First-principles data

At the r2SCAN+rVV10 level, Ag(NH3)CN (#57) shows an energy above the ground-state hull of 181 meV/atom, a cohesive energy per atom of 3.97 eV per atom and a density ρ of 3.37 g/cm³. At the r2SCAN level, Tb4MgIr (#216) shows a minimum Tb–Ir interatomic distance of 2.82 Å, a distance between nearest magnesium atoms of 3.07 Å and a minimum Tb–Mg interatomic distance of 3.33 Å.